First-principles data

In2CoSc3 [P4/mmm, no. 123] by DFT (r2SCAN) => electronic DOS in a window of about ±0.4 eV centered on the Fermi energy 0.395 states/eV per atom, DOS spin polarization near EF 2.32 %, maximum spin magnetic moment on a single atom 1.588 μ_B
ordered FeGe0.5Si0.5 [P4/mmm, no. 123], Sb dopant on a Si site (SbSi), substituted fraction x = 1/8 by DFT (LDA) (remark: doubtful: the average over energy may be far from the value at the Fermi level itself, and can even change the other way) => electronic DOS in a window of about ±0.4 eV centered on the Fermi energy 0.700 states/eV per atom
delafossite PdCoO2 [R-3m], Bi substituting for Co, 25% Bi by BLYP => electronic DOS in a window of about ±0.4 eV centered on the Fermi energy 0.598 states/eV per atom
AlLa2Mg [P4/mmm, no. 123], Zn dopant on an Al site (ZnAl), substituted fraction x = 1/8 by MGGAC => electronic DOS in a window of about ±0.4 eV centered on the Fermi energy 0.690 states/eV per atom